Simulation summary

[optB88-vdW] perovskite strontium chromite: largest local spin magnetic moment μ_spin = 1.477 Bohr magnetons; vs experiment: SrCrO3 (tetragonal perovskite, P4/mmm): ordered moment 0.8 μB (for Cr, minority tetragonal phase)
[HSE06@PBE] CaCdSbI (space group Pmm2), under 1 GPa: theoretical band-gap energy = 1.78 eV
[PET-OMat-S+D3(BJ) (machine-learned potential)] Zr4S5Se3 (space group P3m1): stiffness matrix element C44 = 14.93 GPa, Poisson's ratio from the Hill-averaged bulk and shear moduli = 0.220
[MEAM (force field)] Mn₃Fe₃Ni₂ (space group P4mm): minimum optical phonon frequency ω_min at the Γ point (imaginary modes negative) = 99.83 cm^-1